DFT results

alpha-Al2S3 (P6_1), ε_biax = +2% in the (0001) plane, all other strains zero
functional: PBE
calculated band-gap energy: 3.13 eV
experimental value: unstrained Al2S3 (P61): band gap 4.1 eV

CuAu-I ordered InGaAs2 (P-4m2), at 1.5 GPa
functional: HSE06
calculated band-gap energy: 0.87 eV
experimental value: Ga0.5In0.5As (alloy, F-43m): band gap 0.72 eV (polycrystal, 300 K, direct, n = 5e16 to 2.5e18 cm-3, photoconductivity)

tetragonal AlAg3 (I4/mmm)
functional: revTPSS
calculated band-gap energy: 0.00 eV

27R-SiC (R3m), ε_[1-100] = -1.6%, uniaxial
functional: PBEsol
calculated band-gap energy: 1.67 eV
experimental value: unstrained SiC (3C): band gap 2.3 eV (indirect; same value listed for 0 K and room temperature)

orthorhombic ZnSiO3 (Ibam), ε_[010] = +1%, uniaxial
functional: GLLB-SC
calculated band-gap energy: 6.51 eV

orthorhombic TiZr2HfO8 (C222), +4.5% shear deformation between [010] and [100]
functional: PBEsol
calculated band-gap energy: 3.00 eV

orthorhombic Ga2InP3 (Imm2), -1% (001) biaxial strain
functional: PBEsol
calculated band-gap energy: 1.25 eV

tetragonal Al4CuPd (P4/mmm)
functional: PBE
calculated band-gap energy: 0.00 eV

Sr2AlTaO6 (P4/mmm), +2% biaxial strain in the (001) plane
functional: RPBE
calculated band-gap energy: 1.10 eV

rhombohedral GaInTe3 (R32)
functional: HSE06+D3(BJ)-ATM
calculated band-gap energy: 0.00 eV

tetragonal AgHfGe (I4/mmm)
functional: vdW-DF2
calculated band-gap energy: 0.00 eV

MoSi2-type AlAu2 (I4/mmm), at 4 GPa
functional: PBEsol
calculated band-gap energy: 0.00 eV
experimental value: AlAu2 (phase not stated) at ambient pressure: band gap 0 eV (metallic, no gap)